Compound	Symmetry	System	Method	Remark	Highest transition-state energy, with the substitutional dopant as the zero of energy [eV]
Ta	Im-3m	Ru migration by the interstitial mechanism	RPBE on r²SCAN geometries	the same calculation in r2SCAN missed its lab check; a lower path may be missing	4.38
Ti	P63/mmc	Cu migration by the interstitial mechanism	PBEsol on r²SCAN geometries	the same calculation in r2SCAN missed its lab check	2.04
Nb	Im-3m	migration of the Si interstitial	PBEsol on r²SCAN geometries	the same calculation in r2SCAN missed its lab check	3.13
Zr	P63/mmc	migration of the Cu interstitial	RPBE on r²SCAN geometries	the same calculation in r2SCAN missed its lab check; a lower path may be missing	1.45